DFT results

compound  theory  remark  binding energy of the free neutral atom to the sheet (positive if bound) [eV]
atomic oxygen adsorbed on suspended monolayer 2H-WSe2 subjected to 4% equibiaxial tension  rev-vdW-DF2  the same atoms are lower as another defect; not checked against measurements  2.82
free-standing 2H-MoS2 monolayer with an adsorbed K atom  r2SCAN+rVV10  depends on the cell's size; not checked against measurements  2.06
free-standing 2H-WS2 monolayer with an adsorbed Si atom  r2SCAN+rVV10  not checked against measurements  1.32